amorphous InGaZnO4 of low density (5.53 g/cm³), Zn atom (bonded to 4 O; 3.44 Å from the defect) at interstitial H (charge -1; as H on metal; nearest metals Zn at 1.7 Å, In at 1.9 Å, Zn at 2.9 Å, In at 2.9 Å and In at 3.4 Å)
functional: r2SCAN
remark: not checked against measurements; a learned potential made the glass; usually not the lowest form at this charge; without the cell's charged background, about 0.2 eV higher per unit of positive charge; with the core hole its sign may differ
initial-state zinc 1s core-electron binding energy minus its mean value in the film without defects: -0.14 eV
initial-state zinc 1s core-electron binding energy minus that of the same atom without the defect: -0.09 eV